Computed values

* AuCu4Sc (No. 216): WC theoretical band-gap energy 0.00 eV